Simulation summary

crystal, space group, system, theory, remark, result
zinc-blende GeSi, F-43m, Co on Si's site, r2SCAN with HSE06 band edges, this method missed its lab check on levels, zero-phonon transition energy for electron capture by the q = 0 defect 0.58 eV
gaseous CuH(acac), -, name: (acetylacetonato)hydridocopper, ωB97M-V//ωB97X-D3(BJ), -, Cu-centred 3d character of the orbital holding the additional electron in the structurally relaxed anion 59 %; Cu-centred 4s character of the orbital holding the additional electron in the structurally relaxed anion 19 %; H-centred 1s character of the orbital holding the additional electron in the structurally relaxed anion 10 %; O-centred 2p character of the orbital holding the additional electron in the structurally relaxed anion 8 %; root-mean-square orbital radius r_rms of the excess electron (relaxed anion) 1.4 Å
"a 3-atom Ru cluster on bare TiN(111), ending in Ti", -, "lowest form found, unreacted with the surface", RPBE, the same calculation in r2SCAN+rVV10 missed its lab check; the slab's magnetism may be an artefact, "formation energy per metal atom (reference: bulk metal) 0.01 eV; average binding energy per atom of the supported cluster, free-atom reference (positive = bound) 5.96 eV"
"HfO₂(-111) (monoclinic, clean surface)", -, "ordered monolayer of the phosphonic acid C4H11O3P (R-PO(OH)2 → RPO3H* + H*, R = butyl, H* on a surface anion), grafting density 2.29 molecules/nm², 1 per simulation cell", BEEF-vdW on rev-vdW-DF2 geometries, "not checked against measurements; protons moved, so the layer isn't quite the equation's product", monolayer formation energy per molecule from the uncoated substrate and the vapor (negative values favorable) -3.15 eV
amorphous SiO₂ surface with an OH density of 4.1 nm⁻², -, "reaction O-[C3H9Si]* + MoO2Cl2 → O-MoOCl2(O[C3H9Si])* at a full inhibitor layer of hexamethyldisilazane (bound by SiMe3(NHSiMe3) + H* → SiC3H9* + SiC3H11N; 2.8 per nm²), at a gas pressure of 10 Pa, in a 1.45 nm² simulation cell", transition-state theory on ωB97M-V//r2SCAN+rVV10, not checked against measurements; one patch of a glass that a learned potential made; the slab has a lower form; with estimated vibrations, log10 of the forward rate constant from the adsorbed state (s⁻¹) at 400 °C 0.9
AbbA BccB-stacked parallel InSe bilayer, -, "under 4 GPa of vertical compressive stress, atomic planes lettered upward, capitals mark anions", optB86b-vdW, not checked against measurements, valence-band maximum (VBM) vs. vacuum above the slab -5.625 eV; CBM vs. vacuum (top surface) -4.783 eV
Ag at the Σ3 [1-10] symmetric tilt grain boundary with (111) boundary plane in bcc Mo, -, "taking the place of molybdenum atoms, 2.91 solute atoms per square nanometre", PBEsol + Landauer transport, the same calculation in r2SCAN missed its lab check on pure metals' clean boundaries; may not be converged, additional specific resistance due to the solute 0.191 fΩ m²; area-specific resistance 0.963 fΩ m²; mean electron reflection probability 54.7 %; G/A (Landauer) 0.5675 ×10¹⁵ S/m²
Si–Ge bond breaking mediated by two HF in the SiGe model compound SiH₂(GeH₃)-GeH₃ in water, -, "3 additional explicit water molecules, 1 M preassociated etchant, direct pathway without adduct formation", PBE0-D3(BJ)/SMD//B3LYP-D4, this method missed its lab check; ωB97M-V's barriers for Ge and SiGe are far above those from measured etch rates, Δ‡G at 25 °C (greatest increase from the reactants or any preceding local minimum) 115.2 kJ/mol; log10 of the reaction rate per bond in 1/s from the Eyring equation at 25 °C with the preassociated etchant complex at 1 M -7.4
HfO₂ on InGaZn₄O₇ (both amorphous), -, In atom (bonded to 5 O at 2.06 to 2.28 Å; 1.6 Å into the amorphous InGaZn4O7 from the interface) in a stack, r2SCAN ΔSCF on HSE06 geometries, atoms' shifts narrowly missed their lab check; one small model of the interface, In 3d XPS peak shift towards higher binding energy from the average position inside the amorphous InGaZn₄O₇ -0.26 eV
amorphous InGaZnO₄ cooled from the melt at 3 K/ps, -, "O atom (bonded to 1 In, 1 Ga and 2 Zn at 1.92 to 2.13 Å), quenched sample no. 7, free of defects", HSE06 on r2SCAN geometries, such values missed their lab check; a learned potential made the glass, oxygen-17 quadrupolar coupling C_Q -2.23 MHz
"ZrO₂(001) (monoclinic, fluorinated, bridging F: 7.5 nm⁻²)", -, surface O atom (bonded to 4 Zr; 2.5 Å below the surface's top heavy atom; one of 8 alike), r2SCAN+rVV10, -, smallest bond length d(O–Zr) 2.11 Å; longest O–Zr bond 2.28 Å
gas-phase dissociation TaCpCl4⁻ → TaCpCl3⁻ + Cl, -, -, ωB97M-V//ωB97X-D3(BJ), not checked against measurements; a ground state's spin is unsure, reaction energy for dissociation at 0 K 4.22 eV